{"compound": "cesium tantalum oxide Cs3TaO4", "space_group": "I-42m, #121", "method": "HSE", "formation enthalpy [eV/atom]": -2.2}
{"compound": "Sc-Rh-Cu compound Sc4Rh3Cu", "space_group": "P4/mmm, #123", "system": "(110) surface plane, 6.7 Å thin film", "method": "r²SCAN", "workfunction [eV]": 3.9}
{"compound": "hafnium palladium arsenide HfPdAs", "space_group": "P-62m, #189", "system": "(10-10) surface plane, 17.2 Å thin film", "method": "r²SCAN", "workfunction [eV]": 3.9}
{"compound": "nickel tin fluoride NiSnF6", "space_group": "R-3, #148", "method": "PBEsol+SOC", "maximum site-projected spin moment [μB]": 1.689, "largest magnitude of the atomic orbital moment μ_L [μB]": 0.168}
{"compound": "Fe-Co compound Fe7Co", "space_group": "Fmmm, #69", "system": "(110) surface plane, 9.9 Å thin film", "method": "r²SCAN", "remark": "doubtful", "surface energy [J/m²]": 2.5}
{"compound": "strontium zinc aluminum silicide Sr4Zn2AlSi5", "space_group": "P-6m2, #187", "system": "Ag_Zn defect, sublattice concentration 1/6", "method": "OFR2", "remark": "doubtful: it includes the strain energy of another functional's geometry", "energy of substitution [eV]": 0.3}
{"compound": "Y-Pt-Zn-Cd compound Y2Pt3ZnCd2", "space_group": "Cm, #8", "method": "GGA-PBEsol", "mean atomic volume [Å³/atom]": 20}
{"compound": "TiIrSi", "space_group": "P31m", "system": "neutral Ti-on-Ir antisite, 27-atom cell", "method": "r²SCAN", "mean outward relaxation of the nearest neighbours around the defect [Å]": 0.008, "maximum change in position of a host atom [Å]": 0.315}
{"compound": "strontium lanthanum iron oxide Sr3LaFe4O12", "space_group": "Im-3m, #229", "system": "C_i^0 defect, 40-atom cell, chemical potentials of the pure elements", "method": "HSE", "remark": "doubtful: it includes the strain energy of another functional's geometry", "formation enthalpy [eV]": -0.8}
{"compound": "Mg-Ni compound MgNi5", "space_group": "Cmmm, #65", "system": "(010) surface plane, 10.7 Å thin film", "method": "HSE", "remark": "doubtful: the run may have ended in a false, metastable or unconverged electronic or spin state", "mean density of states in a window of roughly ±0.2 eV centred on E_F [states/eV per atom]": 0.185, "spin polarization near the Fermi level [%]": 11.42, "maximum site-projected spin moment [μB]": 1.010}
{"compound": "Zn2Cd5Se3Te4", "space_group": "P1, #1", "system": "Mg_Cd defect (site 5 of 5), sublattice concentration 1/10", "method": "r²SCAN", "energy of substitution [eV]": -1.2}
{"compound": "In3YZn2Ge2N8", "space_group": "C2, #5", "method": "r²SCAN", "median energy of optical excitations [eV]": 6.229, "alloy formation enthalpy from the I-42m parent compounds ZnY2GeN4 and ZnIn2GeN4 [meV per atom]": -4.415}
{"compound": "TiNa2TeO6", "space_group": "R3, #146", "system": "N_O defect (site 2 of 2), sublattice concentration 1/18", "method": "GGA-PBEsol", "cell spin magnetic moment [μB]": 1, "maximum site-projected spin moment [μB]": 0.664}
{"compound": "barium niobium zinc oxide BaNb6ZnO9", "space_group": "Cm, #8", "system": "short dopant–dopant distance", "method": "HSE", "remark": "doubtful: it includes the strain energy of another functional's geometry", "pair interaction energy E_int (negative values indicate attraction) [eV]": -0.686}
{"compound": "yttrium indium oxide Y4In2O", "space_group": "P21/m, #11", "system": "P_O defect, sublattice concentration 1/4", "method": "MS-B86bl", "remark": "doubtful: it includes the strain energy of another functional's geometry", "energy of substitution [eV]": 4.2}
{"compound": "ScRuIn", "system": "(10-10) film, about 11 Å thick (on the ordered crystal's own axes), with Cd for the outermost In", "method": "GGA-PBEsol", "mean density of states in a window of roughly ±0.2 eV centred on E_F [states/eV per atom]": 0.759}
{"compound": "Ca2SiO4", "space_group": "C2/c", "system": "(001) surface, 11.9 Å film", "method": "HSE", "IP [eV]": 7.6}
{"compound": "Sc-Rh-Cu compound ScRhCu2", "space_group": "P4/mmm, #123", "system": "V_Rh^0 defect, 32-atom cell, chemical potentials of the pure elements", "method": "PET-OMAD-S (machine-learned potential)", "formation enthalpy [eV]": 2.1}
{"compound": "Ga8Co4Mg4CaSr2Ba", "space_group": "I4/mmm, #139", "method": "r²SCAN", "mean density of states in a window of roughly ±0.4 eV centred on E_F [states/eV per atom]": 0.519, "alloy formation enthalpy from the P4/mmm parent compounds BaSrMg2Co2Ga4 and SrCaMg2Co2Ga4 [meV per atom]": 1.980}
{"compound": "L12 Ru3Nb", "space_group": "Pm-3m, #221", "method": "revTPSS", "mean density of states in a window of roughly ±0.4 eV centred on E_F [states/eV per atom]": 1.117}
{"compound": "La3Co2Si2N3", "space_group": "I4/mmm", "system": "(100) surface, 3.8 Å film", "method": "HSE", "remark": "doubtful", "mean density of states in a window of roughly ±0.2 eV centred on E_F [states/eV per atom]": 0.229}
{"compound": "Ti-Co-Cu compound Ti5Co4Cu", "space_group": "P4/mmm, #123", "method": "EAM (force field)", "elastic modulus C44 [GPa]": 86.86, "isotropic Poisson ratio (VRH)": 0.385, "longitudinal wave velocity of the polycrystalline aggregate [km/s]": 5.165, "S-wave velocity of the polycrystalline material [km/s]": 2.232, "θ_D^el [K]": 309.3}
{"compound": "Mo2S3Te", "space_group": "C2/m, #12", "system": "atomically thin sheet, thickness 1 layer", "method": "r2SCAN+D3(BJ)-ATM", "remark": "doubtful", "IP [eV]": 5.1}
{"compound": "cobalt nickel vanadium selenide CoNiV4Se8", "space_group": "P-1, #2", "method": "BEEF-vdW", "remark": "doubtful: it includes the strain energy of another functional's geometry", "formation enthalpy [eV/atom]": -0.5}